Computed values

DFT (r2SCAN) gives the 119Sn Mössbauer spectrum of Sc4GaSnC2 (space group P-6m2) a δ(Sn) relative to CaSnO3 or SnO2 of 2.25 mm/s, a Mössbauer quadrupole splitting of tin of 3.22 mm/s, a main component V_zz of the EFG tensor at Sn of -38.8 ×10²¹ V/m² and a Sn quadrupolar asymmetry parameter η_Q of 0.00. r2SCAN+rVV10 gives tin-119 Mössbauer spectra of lithium indium tin selenide LiInSnSe4 (space group I-4) a δ(Sn) relative to CaSnO3 or SnO2 of 1.54 mm/s, a Mössbauer quadrupole splitting of tin of -0.15 mm/s, a main component V_zz of the EFG tensor at Sn of 1.78 ×10²¹ V/m² and a Sn quadrupolar asymmetry parameter η_Q of 0.00. r2SCAN+rVV10 gives tin-119 Mössbauer spectra of SrSn2Br6·5H2O (space group C2/c) a δ(Sn) relative to CaSnO3 or SnO2 of 3.93 mm/s, a Mössbauer quadrupole splitting of tin of 0.62 mm/s, a main component V_zz of the EFG tensor at Sn of -7.31 ×10²¹ V/m² and a Sn quadrupolar asymmetry parameter η_Q of 0.37. r2SCAN+rVV10 gives tin-119 Mössbauer spectra of indium tin antimonide InSnSb2 (space group R-3m) a δ(Sn) relative to CaSnO3 or SnO2 of 2.45 mm/s, a Mössbauer quadrupole splitting of tin of -0.06 mm/s, a main component V_zz of the EFG tensor at Sn of 0.67 ×10²¹ V/m² and a Sn quadrupolar asymmetry parameter η_Q of 0.00. DFT (r2SCAN) predicts that the 119Sn Mössbauer spectrum of CaPd6Sn (space group P-6m2) has a δ(Sn) relative to CaSnO3 or SnO2 of 1.47 mm/s, a Mössbauer quadrupole splitting of tin of 0.13 mm/s, a main component V_zz of the EFG tensor at Sn of -1.58 ×10²¹ V/m² and a Sn quadrupolar asymmetry parameter η_Q of 0.00. DFT (r2SCAN) predicts that tin-119 Mössbauer spectra of inverse spinel zinc orthostannate (space group P4122) has a δ(Sn) relative to CaSnO3 or SnO2 of 0.23 mm/s, a Mössbauer quadrupole splitting of tin of -0.28 mm/s, a main component V_zz of the EFG tensor at Sn of 3.02 ×10²¹ V/m² and a Sn quadrupolar asymmetry parameter η_Q of 0.85. DFT (r2SCAN) gives tin-119 Mössbauer spectra of BaRhSn intermetallic (space group P213) a δ(Sn) relative to CaSnO3 or SnO2 of 1.92 mm/s, a Mössbauer quadrupole splitting of tin of -1.68 mm/s, a main component V_zz of the EFG tensor at Sn of 20.2 ×10²¹ V/m² and a Sn quadrupolar asymmetry parameter η_Q of 0.00. DFT (r2SCAN) gives tin-119 Mössbauer spectra of scandium titanium tin carbide ScTiSnC (space group P-3m1) a δ(Sn) relative to CaSnO3 or SnO2 of 2.15 mm/s, a Mössbauer quadrupole splitting of tin of 2.74 mm/s, a main component V_zz of the EFG tensor at Sn of -33.1 ×10²¹ V/m² and a Sn quadrupolar asymmetry parameter η_Q of 0.00. r2SCAN+rVV10 predicts that tin-119 Mössbauer spectra of K2RaSnPo4 (space group I-42m) has a δ(Sn) relative to CaSnO3 or SnO2 of 1.95 mm/s, a Mössbauer quadrupole splitting of tin of -0.04 mm/s, a main component V_zz of the EFG tensor at Sn of 0.47 ×10²¹ V/m² and a Sn quadrupolar asymmetry parameter η_Q of 0.00. DFT (r2SCAN) predicts that the 119Sn Mössbauer spectrum of Ti4SnSb (space group I4mm) has a δ(Sn) relative to CaSnO3 or SnO2 of 1.69 mm/s and a Sn quadrupolar asymmetry parameter η_Q of 0.23. DFT (r2SCAN) gives tin-119 Mössbauer spectra of Ti3Pd2Sn3 intermetallic (space group P-62m) a δ(Sn) relative to CaSnO3 or SnO2 of 1.79 mm/s, a Mössbauer quadrupole splitting of tin of 1.20 mm/s, a main component V_zz of the EFG tensor at Sn of -14.5 ×10²¹ V/m² and a Sn quadrupolar asymmetry parameter η_Q of 0.11. DFT (r2SCAN) gives tin-119 Mössbauer spectra of Cr2SnGeO8 (space group C2/m) a δ(Sn) relative to CaSnO3 or SnO2 of 0.10 mm/s, a Mössbauer quadrupole splitting of tin of -0.64 mm/s, a main component V_zz of the EFG tensor at Sn of 6.88 ×10²¹ V/m² and a Sn quadrupolar asymmetry parameter η_Q of 0.91.